First-principles data

Within r2SCAN, Cs₁₁Sb₃O₁₃ (P1) is found to have a net magnetic moment μ of 0.00 μB/atom.
Ba₁₀CuB₅N₁₂ (C2/m) was studied in HSE06 with spin-orbit coupling, where its Eg(HSE06) − Eg(HSE06+SOC) equals 0.01 eV.
Within PBEsol, a (413)-oriented Li₄Ta₃Mo₄Re₃N₁₆ surface (Amm2) (remark: may be polar) is found to have a surface formation energy of 2.39 J/m².
SnNb₂O₇ (C2/c) was studied in r2SCAN, where its K0 equals 136 GPa.
TaTe₂ (I4/mmm) was studied in r2SCAN, where its K0 equals 38 GPa.
Within r2SCAN, Y₁₁Ni₆₀C₆ (Im3̄m) is found to have a shear modulus of 56 GPa and a Young's modulus (Y) of 151 GPa.
LuHf2B6 (R-3m) was studied in r2SCAN, where its mean atomic volume equals 10.2 Å^3/atom.
Within rev-vdW-DF2, CuPt₃AlSn₃Te₄ (P1) is found to have a mean atomic volume of 23.0 Å^3/atom.
Within r2SCAN, NaLa2Th2B (P-3m1) is found to have a mean atomic volume of 31.8 Å^3/atom.
NaZr₃Se₆ (P3̄1m) was studied in r2SCAN, where its D_calc equals 4.68 g/cc, its energy above the lowest-energy combination of other phases equals -3 meV per atom, its E_coh equals 4.92 eV per atom and its DOS at the Fermi level equals 0.36 per eV per atom.
AgAuScInO4 (R3m) was studied in r2SCAN+rVV10, where its shear modulus equals 35 GPa and its Young's modulus (Y) equals 98 GPa.
SiSe₂ (P2₁/c) was studied in HSE06, where its computed minimum vertical gap between the valence and conduction bands equals 3.09 eV and its computed band gap with SOC equals 3.07 eV. Measurements on SiSe2 (phase not stated) find a band gap of 2.4 eV.
Within r2SCAN+rVV10, LiGdZn₂N₁₆H₃₂Cl₈ (P2/m) is found to have a shear modulus of 14 GPa and a Young's modulus (Y) of 35 GPa.
Zn₈Sc₆Ti₆N₉ (P3̄) was studied in r2SCAN, where its mean atomic volume equals 12.5 Å^3/atom.
Ba2Cu2(SO4)Se2 (C2) was studied in r2SCAN, where its ΔEf equals -1.74 eV per atom.
Within r2SCAN+rVV10, NiTh₂N₃ (Immm) is found to have a computed electronic band gap of 0.00 eV.
K₈Sr₈PbSn₇HCl₃₈F (P1) was studied in r2SCAN+rVV10, where its D_calc equals 3.37 g/cc and its energy above the lowest-energy combination of other phases equals 29 meV per atom.
NaSr4Ca10B5N15 (P4/m) was studied in r2SCAN (remark: the magnetic order is undecided), where its net magnetic moment μ equals 0.03 μB/atom.
Within r2SCAN, Ti₂WRe (Fm3̄m) is found to have a net magnetic moment μ of 0.00 μB/atom.
TbZr₂Ru₃ (P4/mmm) was studied in r2SCAN, where its D_calc equals 9.87 g/cc, its energy above the lowest-energy combination of other phases equals -4 meV per atom and its DOS at the Fermi level equals 0.30 per eV per atom.
Within r2SCAN+rVV10, the (001) surface of Y2O2Te (I4/mmm) (another cut) (remark: may be polar) is found to have a surface formation energy of 1.83 J/m².
Within G0W0 with spin-orbit coupling, Rb₂Na₄Ba₆Sr₃Te₁₂ (P4/mmm) is found to have a computed electronic band gap of 2.85 eV.
BaTbPt4 (F-43m) was studied in r2SCAN, where its D_calc equals 15.00 g/cc, its energy above the lowest-energy combination of other phases equals 124 meV per atom and its DOS at the Fermi level equals 0.72 per eV per atom.
Within r2SCAN, Mn3N (P6322) is found to have a D_calc of 6.25 g/cc, an energy above the lowest-energy combination of other phases of 45 meV per atom, an E_coh of 3.95 eV per atom and a DOS at the Fermi level of 0.46 per eV per atom.
CsCu6O8 (P4/m) was studied in r2SCAN (remark: the magnetic order is undecided), where its net magnetic moment μ equals 0.00 μB/atom.
CsNb2O5 (Pnma) was studied in r2SCAN, where its mean atomic volume equals 16.2 Å^3/atom.
Ag₂ZnNiO₄ (C2/c) was studied in r2SCAN, where its shear modulus equals 42 GPa and its Young's modulus (Y) equals 116 GPa.
Within r2SCAN, interstitial H in BeWN₂ (P6₃mc) is found to have a partial atomic volume of a single added H atom of 3.2 Å^3 and a Δμ_tot of the cell upon incorporation of a single H atom of 0.00 μB.
Within r2SCAN+rVV10, a (120)-oriented ordered InSb₀.₂₅As₀.₇₅ surface (Pmn2₁) is found to have a surface formation energy of 0.57 J/m².
Y₂(CN₂)₃ (R3̄c) was studied in HSE06, where its computed electronic band gap equals 5.22 eV.
LaMn₂SiN (Cmcm) was studied in HSE06, where its computed minimum vertical gap between the valence and conduction bands equals 0.14 eV.
Within r2SCAN+rVV10, α-MnBi is found to have a D_calc of 9.22 g/cc, an energy above the lowest-energy combination of other phases of -51 meV per atom, an E_coh of 3.05 eV per atom and a DOS at the Fermi level of 0.39 per eV per atom. Experimentally, MnBi (P63/mmc) has a density of 8.8 g/cm³ (hexagonal).